With MACE-MPA-0 (machine-learned potential), we obtain for ordered GaP₀.₅As₀.₅ in Pmc2₁ (+3.6% uniaxial strain parallel to [010]) an energy difference ΔE with respect to the unstrained lattice of 8.984 meV atom⁻¹ and a longitudinal stress in uniaxial tension (+) or compression (−) of 3.550 GPa.
With PBE0@PBE, we obtain for ordered W₀.₅Mo₀.₅O₃ in Amm2 (-1.5% uniaxial strain parallel to [010]) a computed energy gap of 3.6 eV.
With PBE, we obtain for InNbO₄ in P4̄m2 (under an applied pressure of 2 GPa) a me* of 0.68 m₀.
With r2SCAN, we obtain for cubic ZrO₂ (remark: doubtful: it includes the strain energy of another functional's geometry) a formation enthalpy of -3.7 eV atom⁻¹. In experiments on ZrO2 (phase not stated), the formation enthalpy is -1097 kJ/mol (298 K).
Calculations on ordered Mg₀.₅Cd₀.₅Te in P4̄m2 (-0.8% uniaxial strain parallel to [001]) with PBEsol yield an energy difference ΔE with respect to the unstrained lattice of 0.141 meV atom⁻¹ and a longitudinal stress in uniaxial tension (+) or compression (−) of -0.169 GPa.
Calculations on ScBiFe₂O₆ in C2/m with WC yield a magnetic moment per atom of 0.4 μ_B/atom.
With LDA, we obtain for GaB₂N₂Sb in P3m1 a ρ of 5.821 g/cm^3, an avg. NN distance rNN of 1.674 Å, an a-axis length of 3.168 Å, a unit-cell edge length c of 7.915 Å and an average distance from the Sb site to its 3 nearest neighbors of 2.146 Å.
With PET-OMat-S (machine-learned potential), we obtain for Ta₃Nb₄N₇ in I4mm a formation enthalpy of -1.0 eV atom⁻¹.
With PBE, we obtain for ZnSiS₃ in R3c (-1% uniaxial strain parallel to [0001]) an energy difference ΔE with respect to the unstrained lattice of 0.759 meV atom⁻¹ and a longitudinal stress in uniaxial tension (+) or compression (−) of -1.223 GPa.
With PBEsol, we obtain for Ni4AgCuBi2 in Pm a ρ of 10.95 g/cm^3, an avg. NN distance rNN of 2.465 Å, an a-axis length of 5.420 Å, a cell parameter along the b axis of 3.851 Å, a unit-cell edge length c of 6.542 Å and a conventional unit cell angle β of 113.7 deg.
Calculations on a sheet of BiSb3Se2Te4 (+0.5% biaxial strain in its plane) with PBE+D3(BJ) yield a computed energy gap of 0.6 eV.
With LDA, we obtain for Al2PAs in P-4m2 (on the lattice of Ga2PAs) a hole eff. mass (directional harmonic avg.) of 0.290 m₀.
With PET-OMat-S (machine-learned potential), we obtain for Au₃CuNi₂Sn₂ in Amm2 (-1.2% uniaxial strain parallel to [100]) a cell volume per atom of 17 A^3/atom.
Calculations on ordered Ga₀.₇₅Al₀.₂₅As in P3m1 (+1.2% uniaxial strain parallel to [0001]) with r2SCAN yield a computed energy gap of 1.0 eV. Measurements on Ga0.75Al0.25As (alloy, F-43m) find a band gap of 1.81 eV (film, 300 K, direct, reflectivity).
With PET-OMat-S+D3(BJ) (machine-learned potential), we obtain for Ca₃SSe₂ in P6̄m2 a formation enthalpy of -2.1 eV atom⁻¹.
Calculations on GeSiCSn in Pmm2 (under an applied pressure of 8 GPa) with LDA yield a DOS within ~0.2 eV of EF of 0.254 states/eV per atom and a ⟨vF⟩ of 8.627 10⁵ m/s.
Calculations on Sr₂CdOsO₆ in Fm3̄m with PBEsol yield a formation enthalpy of -1.8 eV atom⁻¹.
With PBEsol, we obtain for La2MnAlO6 in P4/mmm (at 8 GPa) a cell volume per atom of 11 A^3/atom.
Calculations on Bi3MnNbO9 in P21 with PBE+U yield an a-axis length of 5.438 Å, a cell parameter along the b axis of 5.495 Å, a unit-cell edge length c of 12.92 Å and a conventional unit cell angle β of 100.9 deg.
Calculations on CdBeSSe in P3m1 with PET-MAD-S 1.6+D3(BJ) (machine-learned potential) yield a polycrystalline shear modulus in the Voigt-Reuss-Hill approximation of 25.13 GPa, a Hill Young's modulus EH of 66.67 GPa, a C11 of 85.56 GPa, a C12 of 44.00 GPa, a C13 of 43.66 GPa and a C33 of 164.0 GPa.
Calculations on GeSb₂S₂Te₂ in R3m (ε_biax = +2% in the (0001) plane) with HSE06 yield a computed Eg^dir of 0.830 eV.
With MACE-MPA-0+D3(BJ) (machine-learned potential), we obtain for Pb₃Si₃N₈ in P6̄ (remark: without LO-TO splitting) a highest phonon wavenumber at q = 0 (without LO–TO splitting) of 865 cm^-1.
With PBEsol, we obtain for CdHgTe2 in P-4m2 a cell volume per atom of 34 A^3/atom.
Calculations on spinel MgNi₂O₄ (moments aligned ferromagnetically) with LDA yield a magnetic moment per atom of 0.3 μ_B/atom.
With rev-vdW-DF2, we obtain for CsCl-type HfOs (biaxially strained by +2% in the (111) plane, cell otherwise fixed) a DOS within ~0.2 eV of EF of 0.136 states/eV per atom, an energy difference ΔE with respect to the unstrained lattice of 21.91 meV atom⁻¹ and an avg. in-plane stress (+ = tension) of 9.902 GPa.
Calculations on NbMoCN in P3m1 with PW91 yield a DOS within ~0.2 eV of EF of 0.312 states/eV per atom and a ⟨vF⟩ of 3.312 10⁵ m/s.
Calculations on rutile ZnF₂ (uniaxial strain ∥ [001]: +3%, transverse dimensions constant) with r2SCAN yield a computed energy gap of 4.3 eV. As measured, unstrained ZnF2 (P42/mnm) has a band gap of 7.0 eV.
With HSE06, we obtain for MnSe in R3̄m (ε_biax = -2% in the (0001) plane) (remark: doubtful: it includes the strain energy of another functional's geometry) an energy difference ΔE with respect to the unstrained lattice of 14.53 meV atom⁻¹.
Calculations on monoclinic CsHSO₄ (-1.6% uniaxial strain parallel to [100]) with HSE06@PBE yield a computed Eg^dir of 7.578 eV.
Calculations on a sheet of MoSeS with PBE (remark: doubtful) yield an electron affinity of 3.9 eV.
Calculations on Re₃Mn₃Sn₂ in Pm with LDA yield a magnetic moment per atom of 0.4 μ_B/atom.
With RPBE, we obtain for Ni6BSi2 in P-62m a DOS within ~0.2 eV of EF of 0.444 states/eV per atom.